At the HSE06 ΔSCF on r2SCAN+rVV10 geometries level, a surface Hf atom (bonded to 6 O, and to N of the adsorbate; 1.1 Å below the adsorbate-free surface's top heavy atom) beside the adsorbed product of the step O-Hf(C5H5)(NMe2)2* + H2O → O-Hf(C5H5)(NMe2)(OH)* + HNMe2 (earlier: HfCp(NMe2)3 binds at O-H and loses NMe2 as HNMe2) on OH-terminated m-HfO2(001) (7.6 bridging OH nm⁻²) (adsorbed at an areal density of 0.95/nm²) (remark: its lab check passed, but had no case like this; the product may have lower forms; less sure for a transition metal in a compound) shows a Hf 4f7/2 BE shift from the substrate signal of 0.16 eV.